Relaxed structures from a DFT study of these cases:
- an O vacancy with added 2 F near the interface of SiO2 on relaxed Si0.25Ge0.75(001)
- an O vacancy near the interface of SiO2 on relaxed Si0.25Ge0.75(001)

They can include metastable forms and reference structures, such as a clean host or a free molecule. Learned potentials proposed many of the starting structures, and made any amorphous part.

A periodic cell (F2Ge70H4O71Si66), relaxed in HSE06:
213
Lattice="11.2212 0 0 0 11.2212 0 0.0683 0.5976 30.4881" pbc="T T T"
O 10.567 5.574 0.123
O 11.139 0.311 0.372
Ge 6.679 1.174 0.5
Ge 1.672 7.419 0.488
O 5.381 9.295 0.457
O 3.587 11.115 0.459
Si 4.801 4.824 0.73
Si 6.688 6.378 0.741
Si 0.973 1.479 0.816
Si 10.087 10.365 0.831
Si 9.639 4.497 0.907
Si 5.886 8.371 1.716
Si 2.766 0.376 1.823
Ge 5.675 2.934 1.931
Ge 2.909 5.817 1.878
Ge 8.345 0.188 2.029
Ge 0.106 8.641 1.966
Ge 11.061 3.038 2.114
Ge 8.315 5.752 2.34
Ge 4.174 1.609 3.331
Ge 1.463 4.409 3.337
Ge 4.3 7.271 3.284
Ge 7.05 9.821 3.321
Ge 1.585 10.028 3.317
Ge 9.866 7.278 3.428
Ge 9.71 1.598 3.516
Ge 7.012 4.188 3.593
Ge 0.038 0.14 4.742
Si 2.919 8.628 4.746
Ge 5.588 11.309 4.684
Si 2.832 3.012 4.758
Ge 5.57 5.75 4.786
Ge 0.033 5.787 4.778
Si 8.479 8.619 4.825
Si 8.44 2.941 4.992
Ge 1.436 1.6 6.128
Ge 1.475 7.229 6.122
Ge 7.063 7.173 6.137
Ge 6.994 1.489 6.188
Si 4.177 4.37 6.17
Si 9.861 4.385 6.199
Si 4.231 9.979 6.154
Si 9.856 9.987 6.166
Ge 2.845 0.164 7.539
Ge 5.588 2.967 7.548
Ge 5.634 8.598 7.532
Ge 0.03 2.989 7.564
Ge 2.822 5.778 7.559
Ge 8.46 5.773 7.571
Ge 0.027 8.603 7.554
Ge 8.464 11.349 7.577
Ge 4.199 1.586 9.007
Ge 9.839 1.584 8.986
Ge 7.047 4.346 8.974
Ge 1.44 4.364 8.999
Ge 4.221 7.206 8.969
Ge 9.831 7.204 9
Ge 1.451 9.983 8.993
Ge 7.052 9.955 8.992
Si 2.84 3.001 10.399
Si 8.468 2.986 10.366
Ge 11.219 5.748 10.392
Ge 5.604 5.761 10.369
Si 2.854 8.596 10.38
Si 8.43 8.593 10.388
Ge 0.024 11.387 10.408
Ge 5.634 11.38 10.392
Ge 1.457 7.164 11.746
Si 4.228 9.971 11.746
Si 9.804 9.969 11.724
Ge 1.457 1.619 11.802
Ge 7.076 1.616 11.759
Si 9.822 4.339 11.76
Si 4.207 4.376 11.762
Ge 7.02 7.189 11.763
Ge 5.65 3.056 13.143
Ge 8.425 5.73 13.121
Ge 11.181 8.551 13.068
Ge 8.482 11.393 13.143
Ge 11.235 3.029 13.213
Ge 2.824 5.725 13.203
Ge 5.569 8.579 13.18
Ge 2.904 11.393 13.152
Ge 1.389 9.953 14.411
Ge 9.826 7.105 14.527
Ge 7.06 9.975 14.525
Ge 4.325 1.63 14.578
Ge 9.825 1.615 14.614
Ge 4.133 7.192 14.648
Ge 1.429 4.373 14.733
Ge 7.013 4.452 14.65
Si 8.503 8.601 15.841
Si 2.636 8.59 15.933
Ge 0.079 11.369 15.913
Si 2.87 2.899 16.044
Si 8.414 3.016 15.986
Ge 5.744 11.389 15.99
Ge 11.2 5.838 16.142
Ge 5.598 5.895 16.108
Ge 3.751 10.38 17.012
Si 2.025 0.877 17.098
Si 10.294 9.546 17.058
Si 7.114 7.404 17.306
Si 0.772 7.859 17.259
Si 7.218 1.552 17.356
Si 4.324 4.276 17.365
Ge 9.963 4.131 17.462
H 11.065 3.054 17.626
F 8.046 6.337 18.062
O 8.422 0.91 18.294
Si 5.517 2.609 18.547
O 3.489 5.11 18.541
O 6.558 8.406 18.477
H 3.965 10.014 18.479
O 9.877 9.943 18.6
O 1.814 0.817 18.754
O 4.326 1.52 18.865
O 0.851 7.79 18.921
Si 9.006 11.066 19.363
O 1.07 5.313 19.52
Si 2.917 1.579 19.663
O 2.346 3.067 19.749
Si 2.502 4.644 19.737
Si 9.447 4.797 19.726
Si 6.685 9.09 19.942
O 5.971 3.103 20.02
O 10.017 6.31 19.967
Si 0.369 6.689 20
O 7.704 10.337 19.995
O 7.949 4.761 20.306
O 5.223 9.612 20.436
O 9.961 0.583 20.458
F 10.245 3.785 20.659
Si 6.603 4.22 20.979
O 7.184 7.986 21.022
O 3.174 1.029 21.143
O 5.566 5.444 21.098
O 3.003 5.076 21.198
O 3.927 7.501 21.298
O 0.761 7.13 21.499
Si 4.425 8.982 21.707
Si 4.202 5.977 21.751
Si 10.57 11.464 21.93
O 3.159 9.864 22.155
O 10.068 9.952 22.169
O 0.96 11.455 22.159
Si 2.569 11.368 22.342
O 6.857 3.501 22.39
Si 6.943 7.998 22.622
O 5.539 8.79 22.892
O 9.925 1.234 23.021
Si 0.526 6.898 23.079
O 6.902 6.494 23.189
O 11.052 5.479 23.398
O 4.2 5.844 23.357
O 8.136 8.713 23.391
Si 9.667 9.145 23.492
O 10.73 7.975 23.685
O 3.108 0.67 23.778
Si 6.587 3.051 23.91
O 1.922 7.026 23.866
O 5.22 2.217 24.061
O 7.746 2.019 24.342
Si 9.355 1.952 24.345
O 9.898 3.447 24.371
Si 3.202 6.324 24.536
Si 10.158 4.989 24.651
Si 7.186 5.92 24.677
O 6.576 4.418 24.798
O 8.786 5.822 24.836
O 9.706 10.053 24.787
Si 4.09 1.385 24.856
O 2.793 5.029 25.389
O 3.946 7.398 25.477
O 9.82 1.207 25.705
O 3.211 2.454 25.677
O 6.541 6.979 25.734
O 4.741 11.573 25.938
O 10.98 5.154 26.024
Si 10.242 10.903 26.004
O 0.633 10.776 26.124
Si 3.23 3.877 26.418
Si 5.212 7.596 26.462
O 5.246 9.165 26.881
O 4.664 4.197 27.084
Si 4.517 10.584 27.217
O 9.594 10.296 27.357
O 2.914 10.416 27.387
Si 1.436 11.017 27.512
O 2.203 3.826 27.636
Si 10.736 5.07 27.607
O 1.345 1.367 27.823
O 5.027 6.717 27.808
O 9.234 5.571 27.965
O 10.953 3.546 28.15
Si 5.246 5.166 28.23
O 0.583 6.08 28.297
Si 1.186 2.856 28.396
O 6.805 4.754 28.356
Si 10.307 9.748 28.698
O 0.644 10.221 28.679
O 5.042 11.175 28.652
O 10.348 8.151 28.867
Si 8.076 5.427 29.079
Si 0.176 7.077 29.51
H 7.43 2.324 29.742
O 4.524 4.975 29.663
O 7.54 6.825 29.749
O 9.503 10.382 29.939
O 1.561 2.833 29.957
O 8.674 4.475 30.265
Si 5.104 11.337 30.289
H 2.746 9.034 30.441
